First-principles data

According to SevenNet-0 (machine-learned potential), BaScGeF in P4/nmm (-1% biaxial strain in the (110) plane) has a V/N of 24.9 A^3/atom.